Simulation summary

According to r²SCAN+SOC, HfTi2N2 (hafnium titanium nitride) in C2/m has a N(E) within ~0.4 eV of EF of 0.380 states/eV per atom.

At the AM05 level, W3Zn2CdIn6 intermetallic in Fmmm shows a N(E) within ~0.4 eV of EF of 0.316 states/eV per atom.

According to WC, VCr3W2 intermetallic in Amm2 has a N(E) within ~0.4 eV of EF of 0.579 states/eV per atom.

At the HSE06 level, Ga2AlN2As in P3m1 (at 2 GPa) shows a N(E) within ~0.4 eV of EF of 0.080 states/eV per atom.

At the PBEsol level, Ta2HfSi3C6 in P3m1 shows a N(E) within ~0.4 eV of EF of 0.308 states/eV per atom, a G_VRH of 49.44 GPa, a modulus of elasticity (Hill average) of 137.0 GPa, an elastic constant C11 of 353.6 GPa, an elastic constant C12 of 113.2 GPa and an elastic constant C13 of 122.5 GPa.

According to r²SCAN+rVV10, PbSi7C2Ge6 in Imm2 has a N(E) within ~0.4 eV of EF of 0.192 states/eV per atom.

At the r²SCAN level, TiAlAg2 intermetallic in Cmcm shows a N(E) within ~0.4 eV of EF of 0.704 states/eV per atom and a largest normal-mode wavenumber at the simulation cell's Brillouin-zone center of 286.6 cm-1.

According to r²SCAN, ZrTaN (zirconium tantalum nitride) in P4/nmm has a N(E) within ~0.4 eV of EF of 0.420 states/eV per atom.